{"formula": "hydrolytic cleavage of the silicon–oxygen bond of the SiO2 model compound Si(OH)3-OSiH3 by H2O in an aqueous medium", "case": "3 further explicit waters, in pure water, an alternative to the lowest path found, associative path", "xc": "r2SCAN-D4/SMD//B3LYP-D4", "remark": "this method missed its lab check", "Gibbs energy barrier at 25 °C (largest rise from the reactants or any minimum reached first) [kJ/mol]": 72.7}
{"formula": "aqueous cleavage of the Sb-O bond of Sb(OH)2-OSb(OH)2 (a cluster model of the native oxide of a III-V compound of Sb) by water", "case": "3 further explicit waters, in pure water, an alternative to the lowest path found, associative path", "xc": "LC-ωPBE-D3(BJ)/SMD//B3LYP-D4", "remark": "this method missed its lab check; rough, as a constrained structure stands in for a saddle", "Gibbs energy barrier at 25 °C (largest rise from the reactants or any minimum reached first) [kJ/mol]": 84.1}
{"formula": "Ge–Si oxidation by HO2⁻(aq) in SiGe modeled as the GeH2(SiH3)-SiH3 cluster", "case": "1 further explicit water, etchant at 1 mol/L, an alternative to the lowest path found, multistep oxidation", "xc": "ωB97M-V/SMD//B3LYP-D4", "remark": "this method missed its lab check; rough, as a constrained structure stands in for a saddle; with so few waters the separated reactants lie too high, so the etchant seems too reactive; ωB97M-V's barriers for Ge and SiGe are far above those from measured etch rates", "Gibbs energy barrier at 25 °C (largest rise from the reactants or any minimum reached first) [kJ/mol]": 35.6}
{"formula": "the aqueous cleavage of the As-O bond of As(OH)2-OAs(OH)2 (a cluster model of the native oxide of a III-V compound of As) by H2O2 (keeping its O-O bond)", "case": "3 further explicit waters, etchant at 1 mol/L, an alternative to the lowest path found, associative path", "xc": "LC-ωPBE-D3(BJ)/SMD//B3LYP-D4", "remark": "this method missed its lab check", "Gibbs energy barrier at 25 °C (largest rise from the reactants or any minimum reached first) [kJ/mol]": 112.7}
{"formula": "Si-Cl hydrolysis of SiH2(SiH3)-Cl by H2O (halogen-etched Si cluster model, aqueous)", "case": "3 further explicit waters, in pure water, associative path", "xc": "LC-ωPBE-D3(BJ)/SMD//B3LYP-D4", "remark": "this method missed its lab check; rough, as its top isn't a saddle", "Gibbs energy barrier at 25 °C (largest rise from the reactants or any minimum reached first) [kJ/mol]": 23.9, "log10 of the Eyring rate per bond in s⁻¹ (25 °C, in pure water)": 8.6}
{"formula": "aqueous cleavage of the Sn-O bond of Sn(OH)3-OGa(OH)2(H2O) (a cluster model of an oxide of In, Ga, Zn or Sn, such as IGZO or ITO) by HF2⁻", "case": "3 further explicit waters, etchant at 1 mol/L, a path on which the metal first binds the new group", "xc": "r2SCAN-D4/SMD//B3LYP-D4", "remark": "this method missed its lab check; the metal has fewer neighbors than in many solids, so may react far more easily than its film; the metal may hold too few waters; ωB97M-V's barriers on metals are below measured ones; forms with a further bridge, which can be much lower, were left out", "Gibbs energy barrier at 25 °C (largest rise from the reactants or any minimum reached first) [kJ/mol]": 44.6, "log10 of the Eyring rate per bond in s⁻¹ (25 °C, 1 mol/L of etchant)": 5.0}
{"formula": "the aqueous oxidation of the Si-Si bond of SiH2(OH)-Si(GeH3)3 (a cluster model of SiGe) by H2O2", "case": "3 further explicit waters, etchant at 1 mol/L, multistep oxidation", "xc": "PBE0-D3(BJ)/SMD//B3LYP-D4", "remark": "this method missed its lab check", "Gibbs energy barrier at 25 °C (largest rise from the reactants or any minimum reached first) [kJ/mol]": 84.9, "log10 of the Eyring rate per bond in s⁻¹ (25 °C, 1 mol/L of etchant)": -2.1}
{"formula": "the aqueous cleavage of the Si-N bond of Si(NH2)2-NH in the ring Si(NH2)2NH(SiH2NH) (a cluster model of silicon nitride) by H3PO4", "case": "3 further explicit waters, etchant at 1 mol/L, associative path", "xc": "ωB97M-V/C-PCM//B3LYP-D4", "remark": "this method missed its lab check; ωB97M-V's Si-N barriers are far below those from measured etch rates", "Gibbs energy barrier at 25 °C (largest rise from the reactants or any minimum reached first) [kJ/mol]": 16.4, "log10 of the Eyring rate per bond in s⁻¹ (25 °C, 1 mol/L of etchant)": 9.9}
{"formula": "Si-O bond breaking (Hf silicate cluster: Si(OH)3-OHf(OH)3, etchant: HF, solvent: water)", "case": "3 further explicit waters, etchant at 1 mol/L, an alternative to the lowest path found, associative path", "xc": "ωB97M-V/C-PCM//B3LYP-D4", "remark": "this method missed its lab check; the metal has fewer neighbors than in many solids, so may react far more easily than its film; the metal may hold too few waters; forms with a further bridge, which can be much lower, were left out", "Gibbs energy barrier at 25 °C (largest rise from the reactants or any minimum reached first) [kJ/mol]": 68.0}
{"formula": "the aqueous cleavage of the Si-N bond of Si(NH2)-NH at a corner of the cage Si4(NH)6, whose other corners bear H (a cluster model of silicon nitride) by acid hydrolysis with H3O⁺", "case": "3 further explicit waters, etchant at 1 mol/L, associative path", "xc": "LC-ωPBE-D3(BJ)/SMD//B3LYP-D4", "remark": "this method missed its lab check; ωB97M-V's Si-N barriers are far below those from measured etch rates", "Gibbs energy barrier at 25 °C (largest rise from the reactants or any minimum reached first) [kJ/mol]": 19.3, "log10 of the Eyring rate per bond in s⁻¹ (25 °C, 1 mol/L of etchant)": 9.4}
{"formula": "reaction of aqueous HF with SiH2(GeH3)-H (a cluster model of SiGe) that breaks the Si-H bond", "case": "3 further explicit waters, etchant at 1 mol/L, associative path", "xc": "ωB97M-V/SMD//B3LYP-D4", "remark": "this method missed its lab check", "Gibbs energy barrier at 25 °C (largest rise from the reactants or any minimum reached first) [kJ/mol]": 83.3, "log10 of the Eyring rate per bond in s⁻¹ (25 °C, 1 mol/L of etchant)": -1.8, "log10 of the second-order Eyring rate constant per bond in L mol⁻¹ s⁻¹ (25 °C, dilute limit)": -1.8}
{"formula": "aqueous wet-etch step in which water breaks the Ge-H bond of the germanium model cluster GeH(GeH3)2-H", "case": "6 further explicit waters, in pure water, direct path with no adduct", "xc": "r2SCAN-D4/SMD//B3LYP-D4", "remark": "this method missed its lab check; ωB97M-V's barriers for Ge and SiGe are far above those from measured etch rates", "Gibbs energy barrier at 25 °C (largest rise from the reactants or any minimum reached first) [kJ/mol]": 176.1, "log10 of the Eyring rate per bond in s⁻¹ (25 °C, in pure water)": -18.1}
{"formula": "aqueous cleavage of the Si-O bond of Si(OH)2-O in the ring Si(OH)2O(Si(OH)2O)3 (a cluster model of SiO2) by F⁻", "case": "3 further explicit waters, etchant at 1 mol/L, associative path", "xc": "PBE0-D3(BJ)/SMD//B3LYP-D4", "remark": "this method missed its lab check", "Gibbs energy barrier at 25 °C (largest rise from the reactants or any minimum reached first) [kJ/mol]": 58.3, "log10 of the Eyring rate per bond in s⁻¹ (25 °C, 1 mol/L of etchant)": 2.6}
{"formula": "aqueous oxidation of the Si-H bond of Si(AsH2)(SiH3)(OH)-H (a cluster model of silicon with arsenic) by H2O2", "case": "3 further explicit waters, etchant at 1 mol/L, an alternative to the lowest path found, one-step oxidation", "xc": "LC-ωPBE-D3(BJ)/SMD//B3LYP-D4", "remark": "this method missed its lab check", "Gibbs energy barrier at 25 °C (largest rise from the reactants or any minimum reached first) [kJ/mol]": 187.5}
{"formula": "aqueous-phase Zn–O bond scission by HCl in the Zn(OH)(H2O)2–OSn(OH)3 cluster model of In-, Ga-, Zn- or Sn-based oxides (IGZO, ITO, etc.)", "case": "3 further explicit waters, etchant at 1 mol/L, its parts already together, a path on which the metal first binds the new group", "xc": "ωB97M-V/C-PCM//B3LYP-D4", "remark": "this method missed its lab check; the metal has fewer neighbors than in many solids, so may react far more easily than its film; the metal may hold too few waters; ωB97M-V's barriers on metals are below measured ones; forms with a further bridge, which can be much lower, were left out", "Gibbs energy barrier at 25 °C (largest rise from the reactants or any minimum reached first) [kJ/mol]": 23.5, "log10 of the Eyring rate per bond in s⁻¹ (25 °C, 1 mol/L of preassociated etchant)": 8.7}
{"formula": "the aqueous cleavage of the Si-N bond of Si(NH2)F2-NH2 (a cluster model of silicon nitride) by OH⁻", "case": "3 further explicit waters, etchant at 1 mol/L, associative path", "xc": "ωB97M-V/C-PCM//B3LYP-D4", "remark": "this method missed its lab check; ωB97M-V's Si-N barriers are far below those from measured etch rates", "Gibbs energy barrier at 25 °C (largest rise from the reactants or any minimum reached first) [kJ/mol]": 41.6, "log10 of the Eyring rate per bond in s⁻¹ (25 °C, 1 mol/L of etchant)": 5.5}